Simulation summary

Formula & Space group & Case & Method & Formation enthalpy [eV per atom] \\
\hline
Ag$_2$MgGeS$_4$ & Pmn2$_1$ & - & r²SCAN & -0.65 \\
Sn$_2$MoO$_7$ & P2$_1$/c & - & r2SCAN+rVV10 & -1.98 \\
Bi$_2$ZrSnS$_6$ & P2$_1$/m & - & r2SCAN+rVV10 & -0.85 \\
CrSi$_4$O$_{11}$ & Pmc2$_1$ & - & r2SCAN+U+rVV10 & -2.63 \\
AlRhO$_3$ & R$\bar{3}$ & no spin & r2SCAN+U & -2.10 \\
RuB$_3$ & Pmmn & - & r²SCAN & -0.13 \\
Rb$_6$MgGe$_8$ & Fmm2 & - & HSE & -0.20 \\
Ti$_2$Zn$_3$Sn & Pm & - & r²SCAN & -0.20 \\